Simulation summary

[transition-state theory on optB88-vdW//r2SCAN+rVV10 (no better than guessing on published processes)] bare Cu(111) versus methylated amorphous SiO2 (a model of SiOCH), with 2.8 Si-CH3 and 1.4 OH per nm², initial uptake of pentakis(dimethylamido)tantalum after the inhibitor acetylacetone (enol) (100 Pa; a layer with a one-molecule gap in each cell wherever it stays), precursor at 10 Pa (remark: r2SCAN+rVV10 missed its lab check on sticking probabilities; first steps on ideal surfaces, not a film's selectivity; one patch of a glass that a learned potential made; the slab may have a lower form; this approach missed its lab check on selectivity; uptake on Cu(111) may be too high): log10 of the ratio of the uptake rate on Cu(111) to that on SiOCH at 150 °C = 0.0, log10 of the ratio of the uptake rate on Cu(111) to that on SiOCH at 250 °C = -0.1, log10 of the ratio of the uptake rate on Cu(111) to that on SiOCH at 350 °C = -0.5